Simulation summary

Task: estimate the DFT-r2SCAN result for an O vacancy with 2 N in place of 2 O beside it near the interface of amorphous HfO2 on amorphous In2O3 (2.0 Å into the amorphous HfO2 from interface 1) (remark: one site in one model; a lower state of another sort isn't counted; a lower structure may be missing; the defect moves or rebonds away from this site; a nearby site is lower; an unsure charge correction; not checked against measurements).
Answer: passivation reaction energy (negative if exothermic) exchanging atoms with N2 molecules and O2 molecules, Fermi level at mid-gap of amorphous In2O3 7.02 eV

Q: What does HISS give for an O-vacancy complex with 2 N in place of 2 neighboring O, near the interface between amorphous Al2O3 and the amorphous InGaZnO4 beneath it (z = 2.4 Å into amorphous InGaZnO4, with z = 0 at interface 1) (remark: one site in one model; a nearby site is lower; a lower state of another sort isn't counted; a lower structure may be missing; involves a charge at which two N have bonded as N2 or its anion; the defect moves or rebonds away from this site; includes a wider rearrangement of the stack; not checked against measurements)?
A: The passivation reaction energy (negative if exothermic) exchanging atoms with N2 molecules and O2 molecules, Fermi level at mid-gap of amorphous InGaZnO4 is 3.28 eV.

Q: What does HISS give for an O vacancy with 2 N in place of 2 O beside it near the interface of amorphous HfO2 on monolayer WS2 (z = 1.1 Å into amorphous HfO2, with z = 0 at interface 1) (remark: one site in one model; the defect moves or rebonds away from this site; a lower structure may be missing; involves a charge at which two N have bonded as N2 or its anion; not checked against measurements)?
A: The passivation reaction energy (negative if exothermic) exchanging atoms with N2 molecules and O2 molecules (Fermi level at mid-gap of monolayer WS2) is 7.70 eV.